{"formula": "PbAl2O4", "sg": "Cm", "xc": "DFT-r2SCAN", "K0 [GPa]": 96}
{"formula": "TlAgMgHgSe4", "sg": "I-4", "xc": "DFT-r2SCAN", "K0 [GPa]": 48}
{"formula": "BaBeSi₂S₆", "sg": "I4/mcm", "xc": "r2SCAN+rVV10", "K0 [GPa]": 33}
{"formula": "Li₁₉Ga₈C₄₈", "sg": "P-3m1", "xc": "r2SCAN+rVV10", "K0 [GPa]": 117}